{"compound": "non-crystalline In-Ga oxide of metal composition In:Ga = 3:1", "system": "nearest metal to an H on metal at an O vacancy holding two H (charge 0)", "method": "DFT (r2SCAN)", "remark": "such values missed their lab check; a learned potential made the glass", "gallium-71 quadrupolar coupling magnitude C_Q averaged across 9 sites where the atom is gallium [MHz]": 21.4, "lower end of the range of unsigned ⁷¹Ga quadrupole couplings C_Q at 9 such gallium sites [MHz]": 12.4, "⁷¹Ga nuclear quadrupole coupling constant C_Q (largest absolute value, 9 sites with Ga in that position) [MHz]": 34.0, "1σ spread of the ⁷¹Ga NQCC (C_Q, absolute value) across 9 Ga-occupied sites [MHz]": 8.1, "average magnitude of ⁷¹Ga C_Q in GaO_3H_1 environments (6 sites) [MHz]": 19.8, "average magnitude of ⁷¹Ga C_Q in GaO_4H_1 environments (3 sites) [MHz]": 24.7}
{"compound": "amorphous In-Ga-Zn oxide (In:Ga:Zn = 3:1:2)", "system": "metal with a share of the trapped electrons at an O vacancy (charge 0)", "method": "LAK on r2SCAN geometries", "remark": "such values missed their lab check; a learned potential made the glass; some sites include a lasting rearrangement of the glass", "gallium-71 quadrupolar coupling magnitude C_Q averaged across 6 sites where the atom is gallium [MHz]": 15.6, "lower end of the range of unsigned ⁷¹Ga quadrupole couplings C_Q at 6 such gallium sites [MHz]": 11.1, "⁷¹Ga nuclear quadrupole coupling constant C_Q (largest absolute value, 6 sites with Ga in that position) [MHz]": 22.1, "1σ spread of the ⁷¹Ga NQCC (C_Q, absolute value) across 6 Ga-occupied sites [MHz]": 5.0}
{"compound": "non-crystalline Ga-Zn oxide of metal composition Ga:Zn = 1:5", "system": "metal atom (of those within 4 Å) whose 1s level changes most at an O vacancy (charge +2)", "method": "LAK on r2SCAN geometries", "remark": "such values missed their lab check; a learned potential made the glass; some sites include a lasting rearrangement of the glass", "gallium-71 quadrupolar coupling magnitude C_Q averaged across 4 sites where the atom is gallium [MHz]": 52.9, "lower end of the range of unsigned ⁷¹Ga quadrupole couplings C_Q at 4 such gallium sites [MHz]": 23.6, "⁷¹Ga nuclear quadrupole coupling constant C_Q (largest absolute value, 4 sites with Ga in that position) [MHz]": 64.8, "1σ spread of the ⁷¹Ga NQCC (C_Q, absolute value) across 4 Ga-occupied sites [MHz]": 19.6}
{"compound": "non-crystalline Ga-Zn oxide of metal composition Ga:Zn = 1:1", "system": "nearest metal to an H on metal at an O vacancy holding one H (charge +1)", "method": "DFT (r2SCAN)", "remark": "such values missed their lab check; a learned potential made the glass", "gallium-71 quadrupolar coupling magnitude C_Q averaged across 14 sites where the atom is gallium [MHz]": 17.0, "lower end of the range of unsigned ⁷¹Ga quadrupole couplings C_Q at 14 such gallium sites [MHz]": 9.1, "⁷¹Ga nuclear quadrupole coupling constant C_Q (largest absolute value, 14 sites with Ga in that position) [MHz]": 30.6, "1σ spread of the ⁷¹Ga NQCC (C_Q, absolute value) across 14 Ga-occupied sites [MHz]": 5.9}
{"compound": "a-InGaZnO (In:Ga:Zn = 3:2:1)", "system": "metal atom (of those within 4 Å) whose 1s level changes most at an O vacancy (charge +2)", "method": "DFT (r2SCAN)", "remark": "such values missed their lab check; a learned potential made the glass; some sites include a lasting rearrangement of the glass", "gallium-71 quadrupolar coupling magnitude C_Q averaged across 9 sites where the atom is gallium [MHz]": 23.8, "lower end of the range of unsigned ⁷¹Ga quadrupole couplings C_Q at 9 such gallium sites [MHz]": 9.4, "⁷¹Ga nuclear quadrupole coupling constant C_Q (largest absolute value, 9 sites with Ga in that position) [MHz]": 38.2, "1σ spread of the ⁷¹Ga NQCC (C_Q, absolute value) across 9 Ga-occupied sites [MHz]": 9.5}
{"compound": "amorphous Ga-Zn oxide (Ga:Zn = 2:1)", "system": "nearest metal to an H on metal at an O vacancy holding one H (charge +1)", "method": "LAK on r2SCAN geometries", "remark": "such values missed their lab check; a learned potential made the glass; some sites include a lasting rearrangement of the glass", "gallium-71 quadrupolar coupling magnitude C_Q averaged across 23 sites where the atom is gallium [MHz]": 18.6, "lower end of the range of unsigned ⁷¹Ga quadrupole couplings C_Q at 23 such gallium sites [MHz]": 8.6, "⁷¹Ga nuclear quadrupole coupling constant C_Q (largest absolute value, 23 sites with Ga in that position) [MHz]": 28.4, "1σ spread of the ⁷¹Ga NQCC (C_Q, absolute value) across 23 Ga-occupied sites [MHz]": 6.1, "average magnitude of ⁷¹Ga C_Q in GaO_3H_1 environments (18 sites) [MHz]": 19.3, "average magnitude of ⁷¹Ga C_Q in GaO_4H_1 environments (5 sites) [MHz]": 15.7}
{"compound": "low-density a-InGaZnO4 model with ρ = 4.75 g·cm⁻³", "system": "nearest metal to an H on metal at an O vacancy holding one H (charge -1; with two electrons trapped on metals)", "method": "HSE06 on r2SCAN geometries", "remark": "such values missed their lab check; a learned potential made the glass; most sites may ionize in a larger cell; some sites include a lasting rearrangement of the glass; most sites are probably less stable than at charge +1", "gallium-71 quadrupolar coupling magnitude C_Q averaged across 17 sites where the atom is gallium [MHz]": 17.4, "lower end of the range of unsigned ⁷¹Ga quadrupole couplings C_Q at 17 such gallium sites [MHz]": 8.1, "⁷¹Ga nuclear quadrupole coupling constant C_Q (largest absolute value, 17 sites with Ga in that position) [MHz]": 31.3, "1σ spread of the ⁷¹Ga NQCC (C_Q, absolute value) across 17 Ga-occupied sites [MHz]": 7.2}
{"compound": "amorphous In-Ga oxide (In:Ga = 1:5)", "system": "metal with a share of the trapped electrons at an O vacancy holding one H (charge -1; with two electrons trapped on metals)", "method": "HSE06 on r2SCAN geometries", "remark": "such values missed their lab check; a learned potential made the glass; some sites may ionize in a larger cell; some sites aren't minima in HSE06; some sites include a lasting rearrangement of the glass; most sites are probably less stable than at charge +1", "average magnitude of ⁷¹Ga C_Q in GaO_4 environments (6 sites) [MHz]": 18.4}
{"compound": "non-crystalline Ga-Zn oxide of metal composition Ga:Zn = 5:1", "system": "metal with a share of the trapped electrons at an O vacancy (charge 0)", "method": "HSE06 on r2SCAN geometries", "remark": "such values missed their lab check; a learned potential made the glass; some sites include a lasting rearrangement of the glass", "gallium-71 quadrupolar coupling magnitude C_Q averaged across 60 sites where the atom is gallium [MHz]": 23.5, "lower end of the range of unsigned ⁷¹Ga quadrupole couplings C_Q at 60 such gallium sites [MHz]": 10.8, "⁷¹Ga nuclear quadrupole coupling constant C_Q (largest absolute value, 60 sites with Ga in that position) [MHz]": 38.4, "1σ spread of the ⁷¹Ga NQCC (C_Q, absolute value) across 60 Ga-occupied sites [MHz]": 6.3, "average magnitude of ⁷¹Ga C_Q in GaO_3 environments (50 sites) [MHz]": 24.1, "average magnitude of ⁷¹Ga C_Q in GaO_4 environments (10 sites) [MHz]": 20.3}